Computed values

crystal, symmetry, functional, remark, result, lab value
Cmcm FeAl6(001) on P63/mmc MoS2(0001), -, r2SCAN+rVV10, this method failed a lab check: work of separation, ideal work of separation 0.579 J/m2, -
film of Al(100) on YRh2(100), -, r2SCAN+rVV10, -, ideal work of separation 3.96 J/m2; shortest film–substrate distance 2.32 angstrom; work function difference (Al minus YRh2) -0.0712 eV, -
Au(111) on BaO(110), -, r2SCAN+rVV10 with HSE06 band edges, -, Schottky barrier to the conduction band 1.72 eV, -
film of Pt(111) on CrB(111), -, r2SCAN+rVV10, -, ideal work of separation 4.21 J/m2; shortest film–substrate distance 2.04 angstrom; work function difference (Pt minus CrB) 0.739 eV, -
film of Ba2SnO4(001) on AlAs(110), -, r2SCAN+rVV10, -, ideal work of separation 0.712 J/m2; shortest film–substrate distance 1.73 angstrom; interface dipole potential -2.96 eV, -
"junction between In0.1875Al0.125Ga0.6875As0.3125P0.6875 and Al0.875Ga0.125As0.8125P0.1875, strained to GaAs (001)", -, HSE06 + spin-orbit coupling, -, conduction-band offset (Al0.875Ga0.125As0.8125P0.1875 minus In0.1875Al0.125Ga0.6875As0.3125P0.6875) -0.206 eV; valence-band offset (In0.1875Al0.125Ga0.6875As0.3125P0.6875 minus Al0.875Ga0.125As0.8125P0.1875) 0.244 eV; calculated energy gap of In0.1875Al0.125Ga0.6875As0.3125P0.6875 1.91 eV; calculated energy gap of Al0.875Ga0.125As0.8125P0.1875 1.95 eV, -
film of Sc2S3(001) on GaP(110), -, r2SCAN+rVV10, -, ideal work of separation 1.21 J/m2; shortest film–substrate distance 2.37 angstrom; interface dipole potential -0.781 eV, -
monoclinic Ba1 S3 Sn1, P2_1/c, r2SCAN+rVV10, -, mass per unit volume 4.03 g/cm³; energy relative to competing phases 42 meV atom⁻¹; cohesive energy of the solid 4.32 eV/atom, Ba1 S3 Sn1 (monoclinic): density = 4.14 g/cm³ (experimental)
Fdd2 Au2O3(010) on Pm-3m SrTiO3(110), -, r2SCAN+rVV10 with HSE06 band edges, -, valence-band offset (Au2O3 minus SrTiO3) 0.532 eV; conduction-band offset (Au2O3 minus SrTiO3) -0.303 eV, -
"junction between Ba0.5Pb0.5TiO3 and NaTaO3, strained to SrTiO3 (001)", -, a dielectric-dependent hybrid + spin-orbit coupling, this method failed a lab check: barrier for electrons, conduction-band offset (NaTaO3 minus Ba0.5Pb0.5TiO3) 0.600 eV, -
film of RbLaS2(10-14) on TiCoSb(110), -, r2SCAN+rVV10, -, ideal work of separation 0.971 J/m2; shortest film–substrate distance 2.15 angstrom; interface dipole potential -1.96 eV, -
Bi2Se3/MgPSe3 vdW heterojunction, -, r2SCAN+rVV10 with HSE06 band edges, this method failed a lab check: barrier for holes, valence-band offset (MgPSe3 minus Bi2Se3) -0.307 eV, -
film of Co2Al9(001) on YCu5(0001), -, r2SCAN+rVV10, -, shortest film–substrate distance 2.32 angstrom, -
film of Li2S(110) on orthorhombic CsPbBr3(010), -, r2SCAN+rVV10, -, ideal work of separation 0.603 J/m2; shortest film–substrate distance 2.48 angstrom; interface dipole potential -0.513 eV, -
P42/nmc ZrO2(100) on P21 Te2O5(001), -, r2SCAN+rVV10 with HSE06 band edges, -, valence-band offset (ZrO2 minus Te2O5) 0.566 eV; conduction-band offset (ZrO2 minus Te2O5) 2.92 eV, -
WS2(0001)/SrS2(112), -, r2SCAN+rVV10 with HSE06 band edges, -, valence-band offset (WS2 minus SrS2) -0.786 eV; conduction-band offset (WS2 minus SrS2) -1.66 eV, -